DFT results

[r2SCAN meta-GGA] Sr2Sn2V4WMoO22 [#1]: volume = 14.7 Å³ per atom